{"compound": "AuInSn", "space_group": "F-43m", "method": "r²SCAN", "interband contribution to ε_2 at 0.5 eV": 54, "interband contribution to ε_2 at 0.75 eV": 39, "interband contribution to ε_2 at 1 eV": 24, "interband contribution to ε_2 at 1.25 eV": 24, "interband contribution to ε_2 at 1.5 eV": 38, "interband contribution to ε_2 at 2 eV": 36}
{"compound": "Zr4Cu2S", "space_group": "C2/m", "method": "r²SCAN", "G [GPa]": 49.7, "E [GPa]": 132, "Poisson's ratio": 0.32, "volumetric mass density [g/cm3]": 6.59, "B [GPa]": 124, "Ranganathan–Ostoja-Starzewski anisotropy index": 0.80}
{"compound": "MnFe₃", "space_group": "No. 139", "method": "r²SCAN", "number of electrons in occupied 3d states per Mn atom": 5.7, "occupied Mn 3d band center relative to the Fermi level [eV]": -2.94, "number of electrons in occupied 3d states per Fe atom": 6.8, "occupied Fe 3d band center relative to the Fermi level [eV]": -2.63}
{"compound": "NiIr₄", "space_group": "No. 166", "method": "r²SCAN", "theoretical bandgap [eV]": 0.00}